Calculated properties

Formula; Symmetry; System; measured; Functional; Result
ZnS; P3m1; -; "ZnS (wurtzite, P63mc): hole mass 1.4 m_e (along c, A valence band); ZnS (α, P63mc): hole mass 0.5 m_e (in the basal plane)"; r²SCAN; "basal-plane hole effective mass 1.1 m0; hole mass parallel to the c-axis 2.4 m0"
Ta6WFe5; Cmmm; -; -; r²SCAN; "shear modulus 87.7 GPa; Young's modulus of elasticity 230 GPa; ν 0.31; crystal density 14.5 g/cm3; bulk modulus B 204 GPa; universal anisotropy factor AU 0.03"
Rb3PbSn2Cl9; P-3m1; 119Sn Mössbauer spectrum; -; r²SCAN+rVV10; "δ(Sn) relative to CaSnO3 or SnO2 4.23 mm/s; nuclear quadrupole splitting of Sn -0.02 mm/s; electric field gradient Vzz at Sn 0.29 ×10²¹ V/m²; EFG asymmetry parameter η at the Sn site 0.00"
Mg3PdZn2; Cmmm; -; -; r²SCAN; volume 16.7 Å^3/atom